Compound  Space group  System  Functional  Single-mode anharmonic fundamental ν01 [cm-1]  Anharmonic first-overtone frequency [cm-1]  ν_anh(0→1) with D replacing H [cm-1]  Anharmonic isotopic frequency ratio ν_H/νD  Relative anharmonic correction to the harmonic frequency [%]
diamond cubic Si  Fd-3m  interstitial C next to interstitial H, charge +1, Cs symmetry, local vibrational mode: the highest of 7, mainly a stretch of C-H  DFT-r2SCAN  2807  5457  2089  1.344  -5.0